{"formula": "Cd5Hg3SSeTe6", "sg": "No. 1", "xc": "r²SCAN", "directional harmonic mean hole mass ⟨1/m_h*⟩⁻¹ [m₀]": 0.106, "mixing enthalpy with respect to Pmm2 Cd8SSeTe6 and Pmm2 Hg8SSeTe6 [meV per atom]": -1.332}
{"formula": "ZnHfO3", "sg": "R3c", "xc": "GGA-PBE", "directional harmonic mean hole mass ⟨1/m_h*⟩⁻¹ [m₀]": 2.391, "Voigt–Reuss–Hill shear modulus [GPa]": 82.88, "VRH Young's modulus [GPa]": 217.0, "elastic stiffness constant C11 [GPa]": 317.2, "elastic stiffness constant C12 [GPa]": 152.2, "elastic stiffness constant C13 [GPa]": 130.8}
{"formula": "ordered Sb2Se0.5Te2.5", "sg": "No. 8", "xc": "GLLB-SC", "directional harmonic mean hole mass ⟨1/m_h*⟩⁻¹ [m₀]": 0.241}
{"formula": "BiSbS3", "case": "sheet", "xc": "GGA-PBE", "directional harmonic mean hole mass ⟨1/m_h*⟩⁻¹ [m₀]": 1.371}